Simulation summary

Crystal, Space group, Theory, Remark, Energy of mixing from MoO2 and WO2 in the Fm-3m structure [meV/atom]
MoW₃O₈, Pm3̄m, PBEsol+SOC, doubtful: it includes the strain energy of another functional's geometry, 24.24
Mo₃WO₈, Pm3̄m, SevenNet-l3i5 (machine-learned potential), doubtful: the cell and its end members may not have kept one structure, -35.56